Calculated properties

Within r2SCAN ΔSCF on r2SCAN+rVV10 geometries, a surface O atom (bonded to 2 Si, and to Al of the adsorbate; 0.2 Å above the adsorbate-free surface's top heavy atom) beside intact adsorbed AlCl3 on clean (0001) surface of α-quartz SiO2, reconstructed into siloxane bridges (0.70 nm⁻² coverage) (remark: its lab check passed, but had no case like this) is found to have a BE(O 1s) relative to E_vac of the surface prior to adsorption (single-line experimental calibration) of 539.56 eV, a XPS chemical shift of O 1s from the substrate component of 1.25 eV, an O 1s CLS in the initial-state approximation, relative to the substrate peak of 1.42 eV and a final-state relaxation term in BE(O 1s) − BE(substrate O 1s) of -0.17 eV. A surface O atom (bonded to H and Zr, and to W of the adsorbate; 0.5 Å above the adsorbate-free surface's top heavy atom) beside intact adsorbed WF6 on hydroxylated (-111) face of monoclinic-phase ZrO2 bearing 4.5 bridging OH groups per square nanometer (0.75 nm⁻² coverage) was studied in r2SCAN ΔSCF on r2SCAN+rVV10 geometries (remark: its lab check passed, but had no case like this; a bond of the surface opens), where its BE(O 1s) relative to E_vac of the surface prior to adsorption (single-line experimental calibration) equals 537.05 eV, its XPS chemical shift of O 1s from the substrate component equals 2.39 eV, its O 1s CLS in the initial-state approximation, relative to the substrate peak equals 1.44 eV and its final-state relaxation term in BE(O 1s) − BE(substrate O 1s) equals 0.95 eV. Within r2SCAN ΔSCF on r2SCAN+rVV10 geometries, a surface O atom (bonded to 2 Al, and to B of the adsorbate; 0.3 Å below the adsorbate-free surface's top heavy atom) beside intact adsorbed BCl3 on clean amorphous Al2O3 surface (0.90 nm⁻² coverage) (remark: its lab check passed, but had no case like this; one small patch, and a learned potential made the glass; at best metastable, as a reacted form is lower; a bond of the surface opens) is found to have a BE(O 1s) relative to E_vac of the surface prior to adsorption (single-line experimental calibration) of 538.12 eV, a XPS chemical shift of O 1s from the substrate component of 1.25 eV, an O 1s CLS in the initial-state approximation, relative to the substrate peak of 1.12 eV and a final-state relaxation term in BE(O 1s) − BE(substrate O 1s) of 0.13 eV. Within HSE06 ΔSCF on r2SCAN+rVV10 geometries, a surface O atom (bonded to H and 3 Hf; donating an H bond to O; 1.5 Å below the adsorbate-free surface's top heavy atom) beside reacted acetylacetone (enol) (split into C5H7O2 (on Hf) and H (on O)) on hydroxyl-terminated monoclinic HfO2 (-111) (terminal OH: 2.3 nm⁻², bridging OH: 2.3 nm⁻², H2O: 2.3 nm⁻²) (0.76 nm⁻² coverage) (remark: its lab check passed, but had no case like this; other products may be lower) is found to have a BE(O 1s) relative to E_vac of the surface prior to adsorption (single-line experimental calibration) of 536.37 eV and a XPS chemical shift of O 1s from the substrate component of 1.65 eV. An O atom (in C2H3O2; bonded to C, and to Zn of the surface) of reacted acetic acid (split into C2H3O2 (on Zn) and H (on O)) on hydroxylated wurtzite ZnO(10-10), with 3.0 terminal OH, 3.0 bridging OH and 3.0 H2O per nm² (coverage 0.75 per nm²) was studied in r2SCAN ΔSCF on r2SCAN+rVV10 geometries (remark: other products may be lower), where its BE(O 1s) relative to E_vac of the surface prior to adsorption (single-line experimental calibration) equals 536.31 eV, its XPS chemical shift of O 1s from the substrate component equals 1.36 eV, its O 1s CLS in the initial-state approximation, relative to the substrate peak equals 0.11 eV and its final-state relaxation term in BE(O 1s) − BE(substrate O 1s) equals 1.25 eV. An O atom (bonded to C; O-C 1.14 Å; one of 2 alike) of intact adsorbed dicobalt hexacarbonyl tert-butylacetylene on bare Ir(111) (coverage 0.63 per nm²) was studied in PBEsol ΔSCF on r2SCAN+rVV10 geometries (remark: its lab check passed, but had no case like this; partly dissociated, with a bond stretched by over 18%; at best metastable, as a reacted form is lower; a charge-transfer final state, so the main line may lie higher), where its O 1s core-level binding energy relative to EF (calibrated against one experimental peak) equals 532.33 eV. An O atom (in C4H10O3P; bonded to P, and to Mo of the surface; accepting an H bond from O) of reacted BuPO3H2 (split into C4H10O3P (on Mo) and H (on O)) on Mo(110), with half a layer of O in threefold hollows (2×1) (coverage 0.55 per nm²) was studied in PBEsol ΔSCF on r2SCAN+rVV10 geometries (remark: its lab check passed, but had no case like this; other products may be lower), where its O 1s core-level binding energy relative to EF (calibrated against one experimental peak) equals 531.63 eV. An O atom (in Cl2OV; bonded to V) of the adsorbed product of the step Si-H* + VOCl3 → Si-VOCl2* + HCl on Si(100)-(2×1) with the dangling bond of every dimer atom saturated by one H (0.85 nm⁻² coverage) was studied in PBEsol ΔSCF on r2SCAN+rVV10 geometries (remark: its lab check passed, but had no case like this; the product may have lower forms; less sure, as electrons probably drifted into a level that the hole pulls down), where its BE(O 1s) relative to E_vac of the surface prior to adsorption (single-line experimental calibration) equals 535.43 eV. Within HSE06 ΔSCF on r2SCAN+rVV10 geometries, an O atom (bonded to C, and to Ga of the surface; O-C 1.17 Å, O-surface Ga 2.17 Å) of intact adsorbed Mo(CO)6 on clean β-Ga2O3(010) surface (0.73 nm⁻² coverage) (remark: its lab check passed, but had no case like this; the surface is metastable, as it has a lower form) is found to have a BE(O 1s) relative to E_vac of the surface prior to adsorption (single-line experimental calibration) of 539.59 eV and a XPS chemical shift of O 1s from the substrate component of 3.30 eV. Within LAK ΔSCF on r2SCAN geometries, an O atom (bonded to 4 Al at 1.87 to 2.10 Å; 5.4 Å into the amorphous Al2O3 from the electrode's outer plane) in a stack of TaN(001)/amorphous Al2O3/TaN(001) (remark: atoms' shifts narrowly missed their lab check; one small model of the interface; the stack has a lower, rebuilt form; the oxide's binding energies are probably too high) is found to have an O 1s BE (vs. EF, calibrated to one measured line) of 532.74 eV. Within HSE06 ΔSCF on r2SCAN+rVV10 geometries, an O atom (bonded to H and C, and to Si of the surface) of intact adsorbed EtOH on clean β-Si3N4(10-10) surface (0.76 nm⁻² coverage) (remark: its lab check passed, but had no case like this; a bond of the surface opens) is found to have a BE(O 1s) relative to E_vac of the surface prior to adsorption (single-line experimental calibration) of 541.78 eV. Within r2SCAN ΔSCF on r2SCAN+rVV10 geometries, an O atom (in C5O5W; bonded to C; 1.7 Å above the adsorbate-free surface's top heavy atom; one of 4 alike) of reacted W(CO)6 (split into C5O5W (on Ge) and CO (on Ge)) on bare Ge(100), with buckled dimers (p(2×2)) (coverage 0.78 per nm²) (remark: its lab check passed, but had no case like this; other products may be lower) is found to have a BE(O 1s) relative to E_vac of the surface prior to adsorption (single-line experimental calibration) of 537.58 eV.